Within HSE06 on r²SCAN geometries, a Zn atom (bonded to 4 O at 1.87 to 2.10 Å) in low-density amorphous InGaZnO₄ (5.24 g/cm³) (quenched structure 6, no defects) (remark: such values missed their lab check; a learned potential made the glass; the sign means little, as η is near 1) is found to have a quadrupole coupling C_Q of ⁶⁷Zn of -31.2 MHz.